First-principles data

crystal  space group  system  theory  remark  result
monoclinic HfO2  P21/c  C on O's site next to S on O's site, charge -1, spin 1/2, on the O site with 4 Hf at a mean 2.20 Å and the O site with 3 Hf at a mean 2.08 Å, about C1 symmetry, nucleus: S with 4 Hf at 2.37 to 3.02 Å, 1 C at 2.39 Å and 1 O at 2.70 Å, part of the defect, 2.39 Å from the atom with the most spin  PBEsol on HSE06 geometries  this charge is never the stable one; the sign means little, as η is near 1  ³³S quadrupolar coupling constant CQ 12.6 MHz
low quartz (silicon(IV) oxide)  -  Zr_Si-S_O, charge -1, spin 1/2, about C1 symmetry, nucleus: S with 1 Si at 2.02 Å and 1 Zr at 2.47 Å, part of the defect, 2.47 Å from the atom with the most spin  DD-PBE0 on HSE06 geometries  -  ³³S quadrupolar coupling constant CQ -16.8 MHz; Voronoi atomic spin population ρ 0.051 electrons